With r2SCAN+rVV10, we obtain for the band of the scissor of BH2 bonded to two Ge (one mode per cell) at the reacting site after the step BH3(g) → BH2* + H* (at the two atoms of one dimer (bare Ge and bare Ge)) on clean, 2×1-reconstructed (001) face of silicon (in-plane cell area of 2.4 nm²) (remark: the product may have lower forms) a harmonic wavenumber of 1078 cm-1 and a harmonic wavenumber with D in place of H of 814 cm-1.